Relaxed structures from a DFT study of Ge on C's site at the 90° Shockley partial in C (Fd-3m)

They can include metastable forms and reference structures, such as a clean host or a free molecule. Learned potentials proposed many of the starting structures, and made any amorphous part.

The defect in the dipole's cell (C575Ge, charge +2), relaxed in r2SCAN:
576
Lattice="12.3639 -12.4029 0.0097 13.8274 12.4029 -0.0127 0 0 10.0687" pbc="T T T"
C 12.923 -10.567 0.015
C 14.337 -10.039 0.016
C 9.91 -8.519 0.011
C 14.274 -8.493 0.012
C 11.362 -7.992 0.012
C 15.698 -7.966 0.008
C 6.919 -6.46 0.012
C 11.337 -6.438 0.009
C 15.681 -6.44 0.007
C 8.393 -5.927 0.004
C 12.795 -5.927 0.009
C 12.815 -4.378 0.008
C 17.13 -4.428 0.005
C 18.566 -3.959 0.014
C 14.28 -3.876 0.007
C 5.403 -3.848 0.004
C 9.894 -3.844 0.006
C 18.597 -2.448 0.016
C 9.958 -2.287 0.008
C 14.35 -2.329 0.005
C 2.366 -1.815 0.014
C 11.474 -1.792 0.008
C 2.199 -0.246 0.031
C 11.627 -0.244 0.017
C 0.714 0.264 0.014
C 4.982 0.315 0.046
C 13.111 0.258 0.005
C 13.253 1.807 0.006
C 22.372 1.768 0.002
C 4.833 1.892 0.006
C 8.999 1.928 0.017
C 19.244 2.238 0.026
C 14.741 2.312 0.004
C 23.813 2.333 0.002
C 10.431 2.375 0.007
C 19.263 3.823 0.014
C 10.488 3.901 0.004
C 14.817 3.861 0.003
C 11.934 4.393 0.003
C 16.301 4.366 0.004
C 20.756 4.351 0.006
C 7.637 5.945 -0.005
C 11.957 5.927 0.001
C 16.319 5.925 0.002
C 9.082 6.431 0.007
C 13.403 6.439 0
C 17.789 6.445 0.004
C 9.076 7.941 0.015
C 13.385 7.984 -0.003
C 17.769 8.012 -0.002
C 10.504 8.462 -0.008
C 14.825 8.505 -0.003
C 14.76 10.054 -0.004
C 20.024 -2.101 0.052
C 8.776 0.446 0.174
Ge 20.399 -0.365 0.392
C 7.273 0.456 0.843
C 6.946 1.943 1.139
C 7.662 -3.814 1.234
C 7.675 -2.232 1.203
C 9.261 -1.742 1.25
C 22.07 -0.428 1.187
C 15.283 0.239 1.246
C 24.755 0.248 1.249
C 8.328 2.472 1.248
C 5.481 4.455 1.231
C 12.594 10.036 1.25
C 10.752 -10.583 1.269
C 12.178 -10.051 1.272
C 12.106 -8.502 1.27
C 16.423 -8.471 1.261
C 9.147 -8.025 1.271
C 13.543 -7.983 1.269
C 9.127 -6.447 1.266
C 13.521 -6.439 1.267
C 17.838 -6.442 1.254
C 19.283 -5.962 1.265
C 6.179 -5.937 1.27
C 10.6 -5.927 1.268
C 14.966 -5.929 1.266
C 19.284 -4.462 1.275
C 10.615 -4.364 1.267
C 14.985 -4.392 1.265
C 6.17 -4.345 1.26
C 20.726 -3.982 1.315
C 12.098 -3.862 1.268
C 16.434 -3.901 1.265
C 20.715 -2.483 1.337
C 16.494 -2.359 1.264
C 3.132 -2.32 1.274
C 12.168 -2.313 1.268
C 17.941 -1.891 1.274
C 22.143 -1.946 1.269
C 4.593 -1.762 1.282
C 13.655 -1.811 1.264
C 13.791 -0.263 1.257
C 18.047 -0.309 1.277
C 4.438 -0.199 1.343
C 9.516 -0.189 1.312
C 2.895 0.291 1.304
C 10.971 0.28 1.284
C 11.102 1.832 1.268
C 15.442 1.786 1.257
C 2.712 1.855 1.268
C 21.541 2.22 1.279
C 12.565 2.327 1.266
C 16.969 2.28 1.262
C 4.102 2.401 1.259
C 17.028 3.841 1.263
C 21.492 3.822 1.265
C 12.637 3.873 1.262
C 8.347 3.959 1.257
C 18.524 4.347 1.276
C 9.787 4.422 1.261
C 14.103 4.379 1.261
C 9.801 5.935 1.265
C 14.127 5.927 1.259
C 18.531 5.93 1.264
C 11.239 6.438 1.26
C 15.587 6.442 1.259
C 11.226 7.967 1.258
C 15.568 7.997 1.257
C 12.653 8.492 1.255
C 17.023 8.528 1.258
C 14.009 10.567 1.252
C 13.863 12.14 1.252
C 19.862 1.746 1.368
C 19.403 0.25 1.681
C 7.371 -0.158 2.316
C 6.207 2.467 2.435
C 12.927 -10.566 2.531
C 14.339 -10.036 2.534
C 9.907 -8.523 2.528
C 14.275 -8.493 2.528
C 11.36 -7.994 2.527
C 15.7 -7.97 2.524
C 6.918 -6.459 2.529
C 11.336 -6.44 2.526
C 15.683 -6.443 2.523
C 8.39 -5.923 2.522
C 12.794 -5.928 2.526
C 17.121 -5.942 2.518
C 12.814 -4.38 2.525
C 17.131 -4.429 2.523
C 8.395 -4.338 2.511
C 18.571 -3.964 2.528
C 14.277 -3.877 2.524
C 5.434 -3.818 2.523
C 9.889 -3.837 2.526
C 18.583 -2.474 2.54
C 22.834 -2.416 2.531
C 9.942 -2.277 2.53
C 14.344 -2.333 2.522
C 5.393 -2.219 2.515
C 2.357 -1.817 2.528
C 11.467 -1.788 2.532
C 15.802 -1.84 2.522
C 7.02 -1.7 2.451
C 15.912 -0.286 2.518
C 24.075 -0.285 2.505
C 2.194 -0.245 2.537
C 11.619 -0.242 2.546
C 17.346 0.183 2.512
C 22.569 0.202 2.473
C 0.719 0.264 2.522
C 13.112 0.259 2.532
C 13.254 1.807 2.523
C 22.352 1.765 2.511
C 4.809 1.941 2.525
C 8.967 1.878 2.516
C 14.742 2.312 2.521
C 23.806 2.326 2.512
C 10.416 2.351 2.524
C 10.479 3.89 2.52
C 14.817 3.862 2.519
C 6.202 3.964 2.472
C 11.931 4.387 2.52
C 16.301 4.368 2.521
C 20.754 4.354 2.529
C 7.633 4.45 2.508
C 11.954 5.924 2.518
C 16.321 5.93 2.518
C 7.638 5.951 2.519
C 9.084 6.43 2.529
C 13.401 6.437 2.517
C 17.795 6.453 2.52
C 9.08 7.936 2.543
C 13.384 7.982 2.514
C 17.779 8.029 2.515
C 10.506 8.461 2.525
C 14.823 8.503 2.514
C 14.756 10.052 2.512
C 11.862 10.545 2.511
C 19.959 -1.935 2.649
C 8.822 0.316 2.554
C 17.629 1.752 2.554
C 19.231 2.279 2.606
C 19.254 3.841 2.562
C 5.03 0.444 2.697
C 19.589 -0.429 3.016
C 6.522 0.451 3.376
C 18.098 -0.451 3.652
C 21.956 -0.318 3.739
C 6.851 1.932 3.671
C 10.747 -10.586 3.785
C 12.176 -10.053 3.788
C 12.105 -8.504 3.787
C 16.422 -8.465 3.787
C 9.158 -8.007 3.787
C 13.542 -7.984 3.787
C 9.135 -6.44 3.782
C 13.52 -6.441 3.785
C 17.842 -6.44 3.773
C 19.285 -5.952 3.785
C 6.177 -5.937 3.787
C 10.603 -5.923 3.784
C 14.964 -5.931 3.783
C 10.618 -4.364 3.783
C 14.982 -4.399 3.783
C 19.289 -4.447 3.793
C 6.17 -4.348 3.78
C 20.725 -3.959 3.812
C 12.099 -3.862 3.784
C 16.427 -3.909 3.781
C 7.657 -3.815 3.77
C 16.475 -2.384 3.783
C 20.713 -2.448 3.843
C 3.123 -2.328 3.78
C 12.17 -2.314 3.785
C 7.667 -2.229 3.751
C 17.903 -1.938 3.776
C 22.094 -1.895 3.774
C 4.562 -1.763 3.778
C 13.654 -1.811 3.783
C 9.223 -1.742 3.809
C 13.789 -0.261 3.787
C 4.29 -0.192 3.84
C 15.262 0.241 3.78
C 24.76 0.246 3.762
C 2.846 0.285 3.807
C 10.921 0.286 3.819
C 11.093 1.831 3.788
C 15.428 1.792 3.785
C 2.709 1.859 3.786
C 12.562 2.326 3.782
C 16.942 2.295 3.787
C 21.588 2.297 3.794
C 4.102 2.417 3.786
C 8.292 2.392 3.759
C 8.33 3.921 3.766
C 12.636 3.872 3.779
C 17.019 3.851 3.785
C 21.524 3.854 3.783
C 9.777 4.403 3.778
C 14.102 4.378 3.778
C 18.516 4.364 3.798
C 5.485 4.453 3.751
C 9.796 5.924 3.781
C 14.126 5.926 3.776
C 18.528 5.937 3.784
C 11.238 6.429 3.777
C 15.586 6.44 3.776
C 11.228 7.956 3.776
C 15.566 7.994 3.773
C 12.654 8.488 3.773
C 17.019 8.524 3.773
C 12.598 10.034 3.768
C 14.014 10.566 3.77
C 13.873 12.139 3.765
C 9.37 -0.195 3.858
C 20.125 1.744 3.865
C 20.494 0.189 4.004
C 6.429 -0.178 4.83
C 12.927 -10.567 5.049
C 9.91 -8.52 5.046
C 14.276 -8.492 5.046
C 11.361 -7.993 5.046
C 15.701 -7.963 5.043
C 6.918 -6.459 5.046
C 11.337 -6.438 5.043
C 15.685 -6.435 5.041
C 8.392 -5.926 5.038
C 12.795 -5.927 5.043
C 17.127 -5.932 5.035
C 12.814 -4.379 5.043
C 17.142 -4.411 5.039
C 8.4 -4.347 5.028
C 14.278 -3.876 5.042
C 18.59 -3.929 5.049
C 5.403 -3.847 5.038
C 9.894 -3.843 5.04
C 22.827 -2.42 5.029
C 5.345 -2.291 5.028
C 9.958 -2.287 5.043
C 14.346 -2.33 5.041
C 2.366 -1.815 5.049
C 11.472 -1.792 5.043
C 15.812 -1.837 5.035
C 6.799 -1.725 4.963
C 15.972 -0.289 5.009
C 24.096 -0.287 5.012
C 17.512 0.191 4.97
C 22.645 0.189 4.979
C 13.106 0.258 5.043
C 17.681 1.744 5.014
C 13.25 1.807 5.042
C 22.371 1.765 5.04
C 4.834 1.892 5.041
C 14.736 2.314 5.04
C 23.812 2.329 5.037
C 6.209 2.448 4.967
C 10.431 2.374 5.041
C 10.488 3.9 5.038
C 14.814 3.863 5.039
C 6.198 3.954 5
C 7.632 4.441 5.022
C 11.934 4.392 5.037
C 16.297 4.369 5.04
C 20.754 4.355 5.04
C 7.638 5.945 5.029
C 11.958 5.926 5.036
C 16.318 5.927 5.037
C 9.081 6.433 5.04
C 13.403 6.439 5.035
C 17.787 6.449 5.039
C 13.386 7.982 5.032
C 17.768 8.014 5.033
C 10.504 8.46 5.028
C 14.825 8.504 5.032
C 14.761 10.053 5.031
C 11.86 10.541 5.021
C 14.339 -10.038 5.051
C 18.624 -2.399 5.058
C 20.071 -1.934 5.139
C 2.202 -0.246 5.067
C 11.625 -0.244 5.053
C 0.72 0.264 5.05
C 4.983 0.316 5.081
C 8.999 1.928 5.051
C 19.251 2.239 5.067
C 19.261 3.826 5.051
C 9.075 7.945 5.05
C 8.776 0.445 5.208
C 20.402 -0.447 5.434
C 7.274 0.456 5.877
C 21.907 -0.444 6.122
C 7.675 -2.232 6.238
C 6.946 1.943 6.173
C 10.755 -10.584 6.3
C 12.18 -10.051 6.305
C 12.107 -8.502 6.303
C 16.424 -8.47 6.295
C 9.148 -8.024 6.303
C 13.544 -7.983 6.303
C 9.128 -6.447 6.299
C 13.522 -6.439 6.301
C 17.84 -6.441 6.287
C 19.284 -5.96 6.296
C 6.178 -5.935 6.304
C 10.6 -5.926 6.302
C 14.967 -5.927 6.3
C 19.289 -4.46 6.305
C 10.615 -4.364 6.301
C 14.987 -4.391 6.298
C 6.17 -4.345 6.294
C 20.722 -3.974 6.336
C 12.098 -3.862 6.302
C 16.437 -3.897 6.297
C 7.662 -3.814 6.269
C 16.495 -2.358 6.294
C 3.133 -2.32 6.309
C 12.167 -2.313 6.303
C 17.943 -1.884 6.297
C 22.119 -1.944 6.288
C 4.594 -1.762 6.317
C 13.654 -1.81 6.3
C 9.261 -1.741 6.285
C 13.791 -0.262 6.294
C 18.074 -0.32 6.255
C 9.515 -0.19 6.347
C 15.283 0.24 6.28
C 24.756 0.245 6.275
C 2.897 0.291 6.338
C 10.97 0.28 6.32
C 11.101 1.832 6.304
C 15.442 1.787 6.291
C 2.714 1.856 6.303
C 21.541 2.221 6.299
C 12.564 2.327 6.302
C 16.971 2.28 6.292
C 4.103 2.402 6.293
C 8.328 2.472 6.283
C 17.028 3.842 6.295
C 21.493 3.823 6.294
C 12.637 3.872 6.297
C 8.347 3.958 6.29
C 9.787 4.421 6.294
C 14.102 4.379 6.297
C 18.524 4.351 6.306
C 5.482 4.456 6.264
C 9.802 5.932 6.296
C 14.127 5.927 6.294
C 18.531 5.932 6.297
C 11.239 6.437 6.294
C 15.587 6.442 6.295
C 11.226 7.966 6.291
C 15.568 7.997 6.292
C 12.653 8.49 6.289
C 17.023 8.528 6.293
C 12.594 10.033 6.282
C 14.009 10.565 6.286
C 13.864 12.139 6.283
C 20.718 -2.476 6.369
C 4.439 -0.199 6.377
C 19.892 1.705 6.356
C 19.522 0.153 6.462
C 7.371 -0.158 7.351
C 8.395 -4.338 7.546
C 5.394 -2.219 7.549
C 7.02 -1.7 7.486
C 15.939 -0.283 7.54
C 24.061 -0.291 7.503
C 17.398 0.186 7.51
C 22.542 0.202 7.457
C 22.355 1.771 7.526
C 23.808 2.326 7.539
C 6.207 2.467 7.469
C 6.202 3.964 7.506
C 7.633 4.449 7.541
C 7.638 5.949 7.55
C 13.384 7.982 7.548
C 17.78 8.029 7.549
C 14.823 8.503 7.548
C 14.757 10.052 7.545
C 11.858 10.545 7.536
C 12.928 -10.566 7.564
C 14.34 -10.036 7.567
C 9.908 -8.522 7.559
C 14.276 -8.493 7.562
C 11.361 -7.994 7.561
C 15.7 -7.97 7.558
C 6.918 -6.459 7.561
C 11.337 -6.439 7.56
C 15.683 -6.443 7.556
C 8.391 -5.922 7.555
C 12.795 -5.927 7.56
C 17.121 -5.942 7.55
C 12.815 -4.379 7.559
C 17.132 -4.43 7.554
C 18.572 -3.967 7.555
C 14.279 -3.876 7.557
C 5.434 -3.819 7.558
C 9.889 -3.837 7.56
C 18.589 -2.479 7.559
C 22.826 -2.406 7.554
C 9.942 -2.277 7.565
C 14.348 -2.331 7.555
C 2.358 -1.817 7.561
C 11.467 -1.788 7.568
C 15.81 -1.837 7.551
C 2.195 -0.246 7.57
C 11.621 -0.242 7.582
C 0.721 0.264 7.552
C 8.822 0.316 7.589
C 13.115 0.259 7.568
C 17.654 1.745 7.57
C 13.256 1.807 7.559
C 4.809 1.94 7.559
C 8.967 1.878 7.551
C 14.745 2.311 7.555
C 19.246 2.262 7.596
C 10.416 2.351 7.559
C 19.257 3.831 7.575
C 10.479 3.89 7.554
C 14.818 3.861 7.554
C 11.931 4.387 7.555
C 16.303 4.366 7.554
C 20.755 4.355 7.557
C 11.954 5.923 7.552
C 16.322 5.929 7.552
C 9.085 6.426 7.556
C 13.401 6.437 7.552
C 17.796 6.452 7.554
C 9.081 7.929 7.565
C 10.503 8.463 7.552
C 19.978 -1.954 7.651
C 5.031 0.444 7.731
C 19.655 -0.455 7.887
C 6.521 0.451 8.41
C 18.145 -0.455 8.642
C 21.975 -0.3 8.728
C 6.851 1.932 8.705
C 10.746 -10.585 8.813
C 12.176 -10.053 8.82
C 12.104 -8.504 8.82
C 16.421 -8.466 8.821
C 9.161 -8.004 8.82
C 13.542 -7.985 8.82
C 9.136 -6.438 8.815
C 13.52 -6.441 8.818
C 17.839 -6.444 8.806
C 19.283 -5.958 8.817
C 6.178 -5.939 8.82
C 10.604 -5.922 8.818
C 14.964 -5.932 8.816
C 19.284 -4.457 8.821
C 10.619 -4.363 8.817
C 14.983 -4.398 8.815
C 6.17 -4.349 8.814
C 20.73 -3.986 8.827
C 12.101 -3.862 8.818
C 16.428 -3.91 8.813
C 7.657 -3.816 8.804
C 16.482 -2.381 8.81
C 3.123 -2.328 8.815
C 12.172 -2.314 8.819
C 7.667 -2.229 8.786
C 17.917 -1.941 8.795
C 22.087 -1.898 8.801
C 4.562 -1.763 8.813
C 13.66 -1.81 8.816
C 9.223 -1.742 8.844
C 13.799 -0.261 8.819
C 15.285 0.241 8.807
C 24.757 0.248 8.777
C 2.845 0.285 8.84
C 20.525 0.281 8.779
C 11.093 1.832 8.822
C 15.44 1.789 8.815
C 20.127 1.774 8.823
C 2.708 1.859 8.82
C 12.564 2.325 8.817
C 16.957 2.288 8.813
C 21.596 2.312 8.811
C 4.102 2.416 8.82
C 8.292 2.392 8.793
C 17.024 3.846 8.815
C 8.33 3.922 8.8
C 12.637 3.872 8.813
C 21.529 3.861 8.813
C 9.777 4.404 8.812
C 14.103 4.377 8.813
C 18.521 4.354 8.824
C 5.484 4.45 8.785
C 9.795 5.924 8.814
C 14.127 5.926 8.81
C 18.53 5.932 8.816
C 11.238 6.431 8.81
C 15.586 6.439 8.811
C 11.225 7.959 8.807
C 15.566 7.994 8.807
C 12.653 8.49 8.805
C 17.019 8.523 8.807
C 12.596 10.036 8.799
C 14.013 10.567 8.801
C 13.871 12.139 8.789
C 20.709 -2.49 8.85
C 4.289 -0.192 8.874
C 9.37 -0.194 8.892
C 10.922 0.287 8.854
C 6.429 -0.178 9.864
C 6.799 -1.725 9.997
C 15.988 -0.291 10.041
C 24.116 -0.282 10.032
C 17.543 0.197 10.012
C 22.684 0.198 10.009
C 17.69 1.744 10.048
C 6.208 2.448 10.002
C 6.197 3.954 10.035
C 17.12 -5.941 10.069
C 8.4 -4.347 10.062
C 22.829 -2.416 10.063
C 5.344 -2.291 10.062
C 15.822 -1.837 10.067
C 7.632 4.441 10.057
C 11.865 10.544 10.051
